First-principles data

r²SCAN+rVV10 predicts that a P atom (bonded to 3 H, and to Si of the surface) of intact adsorbed PH3 on surface of dried amorphous SiO2, with exposed Si atoms under strain and 1.4 free OH per square nanometre (at a coverage of 0.69/nm²) (remark: one small patch, and a learned potential made the glass; the surface is metastable, as it has a lower form) has a smallest bond length d(P–H) of 1.40 Å, a longest P-H bond distance of 1.41 Å, an adsorbate–substrate bond distance d(P–Si) of 2.36 Å and a vertical distance above the highest heavy atom of the adsorbate-free surface of 0.6 Å.
r²SCAN+rVV10 predicts that a P atom (bonded to 3 H, and to Hf of the surface) of intact adsorbed PH3 on hydroxylated (-111) face of monoclinic-phase HfO2 bearing 2.3 terminal and 2.3 bridging OH groups per square nanometer (at a coverage of 0.76/nm²) has a smallest bond length d(P–H) of 1.41 Å, a longest P-H bond distance of 1.42 Å, an adsorbate–substrate bond distance d(P–Hf) of 2.88 Å and a vertical distance above the highest heavy atom of the adsorbate-free surface of 1.0 Å.